Within LDA, a (1 1 1)-oriented cubic Ni$_{6}$In$_{2}$N surface in Fm$\bar{3}$m, #225 (thickness t = 13.0 Å) (remark: doubtful: it includes the strain energy of another functional's geometry) is found to have a surface energy of 1.7 J/m².

a (0 1 0)-oriented orthorhombic Ta$_{2}$Nb$_{3}$Ru surface in Cmmm, #65 (thickness t = 13.6 Å) was studied in GGA-PBEsol, where its surface energy equals 2.6 J/m².

Within r2SCAN+D3(BJ)-ATM, a (0 0 1)-oriented orthorhombic Sc$_{2}$InN$_{3}$ surface in Cmcm, #63 (thickness t = 9.1 Å) is found to have a surface energy of 1.4 J/m².

a (1 0 0)-oriented tetragonal FePt$_{2}$Ni surface in I$\bar{4}$m2, #119 (thickness t = 5.6 Å) was studied in GGA-PBEsol, where its surface energy equals 2.4 J/m².

a (0 0 1)-oriented clinopyroxene CaFeGe$_{2}$O$_{6}$ surface (thickness t = 10.4 Å) was studied in MACE-MPA-0 (machine-learned potential), where its surface energy equals 0.8 J/m².

a (1 0 0)-oriented tetragonal ScCoC$_{2}$ surface in P4/nmm, #129 (thickness t = 11.6 Å) was studied in HSE (remark: doubtful: it includes the strain energy of another functional's geometry), where its surface energy equals 2.3 J/m².

The (11-20) surface of TlAsF6 in R-3 (7.6 Å film) was studied in GGA-PBEsol, where its surface energy equals 0.1 J/m².

The (001) surface of Sc4BBi2 in I4/mmm (15.0 Å film) was studied in HSE (remark: doubtful: it includes the strain energy of another functional's geometry), where its surface energy equals 0.5 J/m².

Within r2SCAN+D4, the (1 0 0) facet of tetragonal BaAl$_{2}$S$_{4}$ (barium thioaluminate) in I422, #97 (thickness t = 3.8 Å) is found to have a surface energy of 0.4 J/m².

Within GGA-PBEsol, the (010) surface of Rh2CuAl8 in C2/m (13.6 Å film) is found to have a surface energy of 1.2 J/m².

Within BEEF-vdW, the (110) surface of Y8Zn2In in C2/m (14.4 Å film) (remark: doubtful: it includes the strain energy of another functional's geometry) is found to have a surface energy of 1.1 J/m².

Within revTPSS, a (1 1 0)-oriented pyrite-type magnesium ditelluride surface (thickness t = 12.4 Å) (remark: doubtful: it includes the strain energy of another functional's geometry) is found to have a surface energy of 0.5 J/m².

a (0001)-oriented hexagonal Zr$_{3}$In surface in P6$_{3}$/mmc, #194 (thickness t = 10.3 Å) was studied in GGA-PBEsol, where its surface energy equals 1.7 J/m².

a (1 0 0)-oriented tetragonal SrMgPt$_{2}$Sn surface in I$\bar{4}$m2, #119 (thickness t = 6.5 Å) was studied in r2SCAN+D3(BJ)+SOC, where its surface energy equals 1.3 J/m².

Within PET-OMat-S (machine-learned potential), a (0 0 1)-oriented orthorhombic FeCoNi surface in Pnma, #62 (thickness t = 14.9 Å) is found to have a surface energy of 2.4 J/m².

a (1 0 0)-oriented orthorhombic CsCNSe surface in Pnma, #62 (thickness t = 12.1 Å) was studied in GGA-PBEsol, where its surface energy equals 0.1 J/m².

a (0 1 0)-oriented monoclinic RuSbAs surface in P2$_{1}$/c, #14 (thickness t = 12.8 Å) was studied in MACE-MPA-0 (machine-learned potential), where its surface energy equals 1.0 J/m².

Within GGA-PBEsol, a (11$\bar{2}$0)-oriented trigonal Cu$_{2}$SnP$_{2}$ surface in P$\bar{3}$m1, #164 (thickness t = 5.7 Å) is found to have a surface energy of 0.9 J/m².

Within r²SCAN, a (0 0 1)-oriented tetragonal Ir$_{2}$Ni surface in I4/mmm, #139 (thickness t = 16.2 Å) is found to have a surface energy of 3.2 J/m².

Within HISS, a (11$\bar{2}$0)-oriented rhombohedral ordered In$_{0.5}$Ga$_{0.5}$F$_{3}$ surface in R$\bar{3}$, #148 (thickness t = 7.8 Å) (remark: doubtful: it includes the strain energy of another functional's geometry) is found to have a surface energy of 0.8 J/m².

Within LDA, the (010) surface of CdHg2Zn2Te5 in R3m (8.9 Å film) (remark: doubtful: it includes the strain energy of another functional's geometry) is found to have a surface energy of 0.3 J/m².

a (11$\bar{2}$0)-oriented rhombohedral CsRbO surface in R3m, #160 (thickness t = 10.3 Å) was studied in LDA (remark: doubtful: it includes the strain energy of another functional's geometry), where its surface energy equals 0.3 J/m².

Within r²SCAN, a (10$\bar{1}$0)-oriented hexagonal Pd$_{2}$AgZn$_{6}$ surface in P$\bar{6}$2m, #189 (thickness t = 6.4 Å) is found to have a surface energy of 1.2 J/m².

a (0 1 0)-oriented orthorhombic ordered Hg$_{0.4}$Zn$_{0.6}$S surface in Imm2, #44 (thickness t = 9.9 Å) was studied in HSE, where its surface energy equals 0.3 J/m².

a (1 1 0)-oriented tetragonal CoNi$_{3}$Cu$_{2}$ surface in P4mm, #99 (thickness t = 5.2 Å) was studied in EAM (force field), where its surface energy equals 1.8 J/m².

Within GGA-PBEsol, a (1 1 0)-oriented tetragonal Pd$_{5}$Ag$_{4}$Zn surface in P4/mmm, #123 (thickness t = 8.0 Å) is found to have a surface energy of 1.5 J/m².

a (1 0 1)-oriented tetragonal CaTaIr surface in P4/nmm, #129 (thickness t = 15.0 Å) was studied in optPBE-vdW (remark: doubtful: it includes the strain energy of another functional's geometry), where its surface energy equals 1.6 J/m².

Within HSE03, a (10$\bar{1}$0)-oriented hexagonal FePt$_{5}$ surface in P$\bar{6}$2m, #189 (thickness t = 12.4 Å) (remark: doubtful: it includes the strain energy of another functional's geometry) is found to have a surface energy of 2.1 J/m².

a (0 1 0)-oriented marcasite-type osmium ditelluride surface (thickness t = 9.6 Å) was studied in r2SCAN+rVV10 (remark: doubtful: it includes the strain energy of another functional's geometry), where its surface energy equals 1.4 J/m².

The (001) surface of Mn5Ga6 in Immm (5.9 Å film) was studied in r²SCAN, where its surface energy equals 1.1 J/m².

Within PET-OMat-S (machine-learned potential), a (11$\bar{2}$0)-oriented rhombohedral GeSi$_{6}$C surface in R3m, #160 (thickness t = 9.2 Å) is found to have a surface energy of 1.2 J/m².

a (1 0 0)-oriented orthorhombic ordered Zr$_{0.5}$Ti$_{0.5}$Si$_{2}$ surface in Pmma, #51 (thickness t = 7.2 Å) was studied in HSE (remark: doubtful: it includes the strain energy of another functional's geometry), where its surface energy equals 1.7 J/m².